DFT results

We ran r2SCAN meta-GGA on interstitial F in monoclinic HfO2 (space group P21/c) (net spin 1 μB at charge 0 and 0 μB at charge -1, in a metastable form at charge -1) (remark: the host also self-traps holes; from an extrapolated curve; such barriers missed their lab check, and real ones can be far lower) and found that its classical barrier to hole trapping by the defect in charge state -1, from configuration-coordinate curves is 0.02 eV and its Marcus barrier for valence-band hole capture by the -1 charge state is 0.04 eV.
We ran PBEsol on HSE06 geometries on a pair made of a hydrogen interstitial and a nitrogen interstitial in aluminium nitride (AlN) (spin-1/2 center with charge -1, near-Cs symmetry) (remark: this charge is never the stable one) and found that its summed spin population Σρ(Al) is 0.07 electrons, its summed spin population Σρ(H) is 0.06 electrons and its summed spin population Σρ(N) is 0.87 electrons.
We ran HSE06 hybrid DFT on a pair made of antisite silicon on the nitrogen sublattice and a hydrogen interstitial in β-trisilicon tetranitride (charge +1, spin 1/2, on the N site with 3 Si at a mean 1.74 Å, about Cs symmetry, nucleus: Si with 4 N at 1.68 to 1.97 Å and 1 Si at 2.36 Å, 2.36 Å from the atom with the most spin) (remark: this charge is never the stable one) and found that its atomic spin population (Voronoi partitioning) is 0.128 electrons, its PAW-sphere p spin population of the atom is 0.030 electrons and its d-projected spin magnetization within the atom's PAW sphere is 0.029 electrons.
We ran r²SCAN+rVV10 on HfCl4 adsorbed on a full inhibitor layer of methanesulfonic acid (bound by MeSO3H → CH3SO3* + ½ H2; 5.7 per nm²) on bare Ru(0001) (1.57 nm² cell) and found that its d_min(Hf_molecule–O_inhibitor) is 2.03 Å, its height of the precursor Hf atom above the topmost heavy atom of the undisturbed layer is 2.3 Å and its total Bader charge of the adsorbed molecule is -0.17 e.
We ran rev-vdW-DF2//r²SCAN+rVV10 on the ligand transfer F* + SiCl4 → Cl* + SiFCl3, which hands Cl to a top Al atom (originally bonded to 2 O and 2 F) on fluorinated α-Al2O3(0001) with 10.2 F/nm² (in-plane supercell area: 1.37 nm2) (remark: r2SCAN+rVV10 missed its lab check on barriers; the starting site has a lower form) and found that its E(TS) − E(adsorbed state) is 0.47 eV, its TS energy relative to separated reactants is 0.23 eV, its reverse activation energy from the adsorbed products is 0.88 eV and its overall activation energy with desorption included, taken as the largest climb from any state to a later one is 0.47 eV.
When tetragonal (P42/nmc) ZrO2 with Y on 3.12% of the cation sites, Ga on 3.12% of the cation sites and compensating vacancies on 1.56% of the O sites (stress-free, one quasi-random Zr30YGaO63 cell) is calculated with GGA-PBEsol (remark: not checked against measurements), the calculated VBM–CBM gap (counting any defect levels) is 4.02 eV.
When V_O in TiN(001)/a-SiO2/TiN(001) with 1.7×10¹⁴ cm⁻² extra O (N = 8.6×10¹³ cm⁻², 2.0 Å from the electrode's outermost plane at interface 1, site with 2 Si and 1 Ti bonds) is calculated with GGA-PBEsol (remark: one site in one model; not checked against measurements), the E_f at the electrode's EF (O2 molecule reference) is 5.18 eV, the E(O in the electrode on an inner N site, that N displaced towards or into the interface) − E(O at this site) is 3.83 eV, the E_scav(O), this site → pre-existing V_N in the electrode (negative = exothermic) is 0.73 eV and the O transfer energy from this site to the nearer interface (negative = favourable) is 1.46 eV.
We ran HSE06 on r²SCAN geometries on an In atom (neighbours O at 2.08, 2.09, 2.13, 2.24, 2.38 and 2.64 Å; nearest metal Zn at 2.85 Å; 5.76 Å from the defect) at an O vacancy holding one H (charge 0; as H on metal; the missing O was bonded to 1 In, 1 Ga and 1 Zn; nearest metals Ga at 1.9 Å, Zn at 2.3 Å, In at 2.3 Å, Zn at 2.7 Å and In at 3.2 Å) in low-density amorphous InGaZnO4 (5.24 g/cm³) (remark: not checked against measurements; a learned potential made the glass; it may ionize in a larger cell; this method's Ga and In couplings were 30 to 70% too small in two measured radicals; the isotropic part lacks core polarization; this form is never the stable one in HSE06) and found that its isotropic hyperfine interaction with the indium-115 nucleus is 62.7 MHz, its A_min(¹¹⁵In) (hyperfine principal value of smallest magnitude) is 62.0 MHz, its principal value of A(¹¹⁵In) with the second-largest magnitude is 62.1 MHz and its largest-magnitude principal value of the ¹¹⁵In hyperfine tensor is 64.1 MHz.
We ran LAK on r²SCAN geometries on an O atom (bonded to 1 Ga and 2 Zn at 1.84 to 1.92 Å) in amorphous multicomponent oxide with In, Ga and Zn cations in a mole ratio of 2:1:2 (quenched structure 4, no defects) (remark: such values missed their lab check; a learned potential made the glass) and found that its ¹⁷O C_Q is 4.77 MHz.
When the gas-phase dissociation TiCl(OMe)3 → Ti(OMe)3 + Cl is calculated with r²SCAN-D4//ωB97X-D3(BJ) (remark: not checked against measurements), the BDE at 0 K is 4.56 eV.
We ran r²SCAN+rVV10 on the band of the torsion of OH bonded to Hf (one mode per cell) at the reacting site after the step Hf-O-H* + HfCl4 → Hf-O-HfCl3* + HCl (earlier: HfCl4 binds at O-H and loses Cl as HCl, then H2O replaces the grafted group's Cl with OH, releasing HCl (three times)) on Q³ α-cristobalite SiO2(101) surface (4.9 SiOH nm⁻²) (slab model with a cell area of 1.6 nm²) (remark: the product may have lower forms; less sure, as it couples to atoms that were held) and found that its participation of the named motion in the band is 66 %.
We ran r²SCAN+rVV10 on the band of the Si-H stretch of SiH bonded to three Si (3 modes per cell) at the reacting site after the step SiH2Cl2(g) → SiHCl2* + H* (at two bonded surface atoms (bare Si and bare Si)) on Si(110) surface with all other sites capped by H (slab model with a cell area of 1.3 nm²) (remark: the product may have lower forms) and found that its harmonic vibrational frequency (intensity-weighted average) is 2162 1/cm, its anharmonic wavenumber estimated from a Morse potential is 2083 1/cm and its ω_harm (D in place of H) is 1555 1/cm.
When CHC* on Al-terminated γ-TiAl(110) (periodic surface cell of 1.37 square nanometres) is calculated with optB88-vdW//rev-vdW-DF2 (remark: not checked against measurements; the surface itself rearranges; at best metastable in rev-vdW-DF2), the E_f per adsorbate at 11.7 nm⁻² (average, referenced to CH4(g) and H2(g)) is 3.02 eV.
We ran ωB97M-V/C-PCM//B3LYP-D4 on the reaction Si(SiH3)2F-SiH3 + HF (Si-Si cleavage, aqueous, Si cluster model) (plus 3 explicit H2O, etchant conc. 1 M, proceeding associatively) (remark: this method missed its lab check; the vibrations don't confirm a saddle) and found that its relative Gibbs free energy of transition state 2 at 25 °C (Si–Si bond cleavage and H transfer, separated reactants taken as zero) is 100.2 kJ/mol.
We ran PBEsol ΔSCF on HSE06 geometries on an O atom (bonded to 2 Si at 1.63 to 1.65 Å with an angle of 121°; 3.4 Å from the defect's centre; 1.8 Å into the Si from the interface) at a Si dangling bond (backed by three Si, a model of the Pb1 centre) (charge 0; spin moment 1 μB; 1.1 Å into the Si from the interface) in a stack of Si4O5N2 on Si(001) (remark: atoms' shifts narrowly missed their lab check; one small model of the interface; the mean of any spin-split line) and found that its O 1s core-level shift relative to the same atom in the defect-free structure is -0.07 eV.
We ran rev-vdW-DF2 on breakdown of CCCCC already adsorbed on Si-terminated NiSi2(111) into CCCC* and adsorbed C (remark: not checked against measurements; the surface itself rearranges) and found that its reaction energy relative to isolated adsorbed species, without coadsorbate interactions is 1.12 eV.
When an isolated system of one neutral silicon atom and one neutral osmium atom (lowest-lying state found, classical elastic scattering, repulsive part of the interaction, Si initially at rest, vs. Os lab kinetic energy) is calculated with scalar-relativistic r²SCAN (remark: not checked against measurements), the Sn(E = 777 eV) is 674 eV Å², the Sn(E = 2332 eV) is 1270 eV Å², the Sn(E = 7773 eV) is 2220 eV Å² and the Sn(E = 23320 eV) is 3390 eV Å².
We ran transition-state theory on r²SCAN+rVV10 on the reaction Mo(cht)(CO)3 → Mo(cht)(CO)2* + CO* (Mo(cht)(CO)3 = tricarbonyl(cycloheptatriene)molybdenum) at a full inhibitor layer of bis(dimethylamino)dimethylsilane (bound by SiMe2(NMe2)2 → SiC4H12N* + C2H6N*; 1.3 per nm²) on clean tungsten (110) surface (surface cell area 1.48 nm², p = 10 Pa) (remark: not checked against measurements; from a constrained structure, not a true saddle; the inhibitors move aside, over an unknown barrier; the rate leaves out the wait in a deeper state, so may be far too fast; the top may be a constrained point on the way into the layer; with estimated vibrations) and found that its Arrhenius activation energy Ea with the adsorbed state as initial state, T = 250 °C is 1.17 eV, its log10 of the pre-exponential factor for the reaction from the adsorbed state in s⁻¹ at 250 °C is 9.3, its log k (base 10, k in s⁻¹) for the surface reaction from the adsorbed state at 250 °C is -2.0 and its log10 of the reactive sticking probability at 250 °C is -15.0.
When a single Rh adatom on Rh(111) under 1.5% biaxial compressive strain is calculated with GGA-PBEsol, the closest Rh separation at the energetically most favourable adsorption site is 2.46 Å, the adsorption height at the most stable site, measured from the clean surface's topmost atom is 1.96 Å, the Bader charge at the preferred adsorption site is 0.03 e, the Hirshfeld spin moment (absolute value) of the adsorbed atom at its global-minimum adsorption site is 0.00 μ_B and the ΔE(hcp − fcc) is 0.036 eV.
When an O atom (bonded to 3 In and 1 Zn; 3.65 Å from the defect) at an O vacancy (charge 0; the missing O was bonded to 1 In and 3 Zn; nearest metals Zn at 1.8 Å, Zn at 1.8 Å, Zn at 1.8 Å, In at 2.2 Å and Zn at 3.1 Å) in a-In-Zn-O (cation ratio In:Zn = 1:3) is calculated with r2SCAN meta-GGA (remark: such values missed their lab check; a learned potential made the glass; includes a lasting rearrangement of the glass), the ¹⁷O C_Q is -1.86 MHz and the asymmetry parameter η of the electric field gradient tensor is 0.72.
When a Si atom (bonded to 4 C at 1.81 to 1.94 Å; bonded to the added C; 3.3 Å into the 4H-SiC from the interface at the Si face (0001) of 4H-SiC) at interstitial C (charge 0; spin moment 2 μB; 4.2 Å into the 4H-SiC from the interface at the Si face (0001) of 4H-SiC) in a stack of 4H-SiC slab with SiO2-covered polar surfaces is calculated with r²SCAN ΔSCF on HSE06 geometries (remark: atoms' shifts narrowly missed their lab check; one small model of the interface; the mean of any spin-split line; the frozen core made Si's shifts 12% too large in test molecules), the ΔBE(Si 2p) vs. the interior average of defect-free 4H-SiC is -0.17 eV.
When gaseous Hf(OMe)4(OH2) is calculated with PBE0-D3(BJ), the electric dipole moment is 0.89 D, the HOMO level is -7.38 eV, the calculated HOMO–LUMO gap is 7.01 eV, the ZPVE is 500.5 kJ/mol, the standard entropy S° at 298 K is 584 J/(mol K) and the harmonic frequency of the strongest IR band is 1221 1/cm.
We ran r2SCAN meta-GGA on an In atom (neighbours O at 2.10, 2.16, 2.20, 2.22 and 2.57 Å; H at 1.91 Å; nearest metal In at 3.22 Å; 1.91 Å from the defect) at an O vacancy holding one H (charge +1; as H on metal; the missing O was bonded to 4 In; nearest metals In at 2.2 Å, In at 2.3 Å, In at 2.4 Å, In at 2.5 Å and In at 3.7 Å) in a-In-Ga-O (cation ratio In:Ga = 1:1) (remark: not checked against measurements; a learned potential made the glass; without the cell's charged background, about 0.2 eV higher per unit of positive charge; with the core hole its sign may differ) and found that its initial-state indium 1s core-electron binding energy minus its mean value in the film without defects is 0.30 eV and its In 1s binding energy shift in the initial-state approximation, relative to the same atom without the defect is 0.26 eV.
We ran HSE06 ΔSCF on r²SCAN geometries on the O atom (of those within 4 Å) whose 1s level changes most at an O vacancy holding one H (charge -1; with two electrons trapped on metals) in a-In-Zn-O (cation ratio In:Zn = 1:5) (remark: not checked against measurements; a learned potential made the glass; most sites may ionize in a larger cell; most sites are probably less stable than at charge +1) and found that its intersite spread in the chemical shift of the O 1s photoelectron binding energy (1σ, 5 sites) is 0.27 eV.
When a top Zr atom (originally bonded to 6 O) carrying 1 tfac (the surface has 1 H on its O atoms; tfac = trifluoroacetylacetonate) on m-ZrO2(-111), clean surface (in-plane supercell area: 1.33 nm2) is calculated with r²SCAN+rVV10, the atoms-in-molecules (AIM) Bader charge of Zr is 2.73 e, the total Bader charge on the ligands is -0.76 e, the outward atomic displacement of Zr is 0.08 Å, the bond length from the Zr atom to its nearest bonded surface atom is 2.09 Å and the CN of Zr to the surface (remaining bonds, excluding ligands) is 6.
When gaseous AlMe(nBu) (name: butyl(methyl)aluminium) is calculated with binary-encounter-Bethe (BEB) theory on Hartree-Fock orbitals with an ωB97M-V threshold (remark: not checked against measurements), the total ionization cross section at an incident electron energy of 50 eV is 16.7 Å², the total ionization cross section at an incident electron energy of 70 eV is 17.3 Å², the total ionization cross section at an incident electron energy of 100 eV is 16.5 Å², the total ionization cross section at an incident electron energy of 200 eV is 12.8 Å², the total ionization cross section at an incident electron energy of 500 eV is 7.31 Å² and the total ionization cross section at an incident electron energy of 1000 eV is 4.39 Å².
When SiClI2 adsorbed on the Si-terminated (10-11) surface of hexagonal MoSi2 is calculated with rev-vdW-DF2 (remark: the surface itself rearranges; some starts fell apart, so it may be short-lived), the shortest bond from adsorbate Si to surface Si is 2.36 Å, the d_min(I–Si), adsorbate I to surface Si is 2.89 Å, the d_min(I–Mo), adsorbate I to surface Mo is 2.91 Å, the adsorbate Cl–Si bond length is 2.08 Å and the maximum Si–I bond distance in the adsorbate is 2.68 Å.
We ran transition-state theory on r²SCAN+rVV10 on the reaction Si-Si + H2O → Si-OH + H-Si of one molecule with one Si-Si bond in x = 1.5 composition of a-SiOₓ modeled by Si44O66 (one typical bond, r = 2.33 Å, attacked Si with CN_O = 3 and CN_Si = 1, leaving Si with CN_O = 1 and CN_Si = 3, leaving-atom angles to the bond 104°/108°/114°) (remark: not checked against measurements; the glass is a bond-switching model; other bonds change too; the highest of 2 saddles; no tunnelling or back reaction) and found that its log10 of the pre-exponential factor in s⁻¹ at 900 °C, including the zero-point contribution is 12.9.
When interstitial H in Al3Sc (space group Pm-3m) (under 1 bar of H2, if no compound forms) is calculated with r²SCAN+rVV10 on rescaled r²SCAN geometries (remark: not checked against measurements), the log₁₀ solubility of H (H/host atomic ratio) at 100 °C is -11.9, the log₁₀ solubility of H (H/host atomic ratio) at 400 °C is -7.8 and the log₁₀ solubility of H (H/host atomic ratio) at 800 °C is -5.9.
When the reaction Sn* + F* + CH4(g) → Sn(CH3)* + HF(g) at a top Sn atom (originally bonded to 6 F) on SnF4(001) surface (in-plane supercell area: 1.65 nm2) is calculated with HSE06-D3(BJ)//r²SCAN+rVV10 (remark: not checked against measurements), the reaction energy ΔE for taking up the ligand is -0.03 eV.
We ran ωB97M-V//ωB97X-D3(BJ) on dissociative ionization of gas-phase B(GeH3)Cl2 by electron impact to give B(GeH3)Cl⁺ + Cl + 2e⁻ (remark: not checked against measurements) and found that its 0 K thermochemical threshold energy is 11.85 eV.
When an isolated system of one neutral hydrogen atom and one neutral cesium atom (most stable electronic state found, E = 0 for the dissociated atoms) is calculated with scalar-relativistic r²SCAN (remark: not checked against measurements), the pair interaction energy at an interatomic distance of 2 Å is -1.347 eV.